{"compound": "C2NbTa2", "space_group": "C2/c", "method": "r²SCAN", "V/N [Å^3/atom]": 13.0}